Q: What does GGA-PBE give for Mg3S2Te [No. 157]?
A: The average electron effective mass is 0.25 m_0.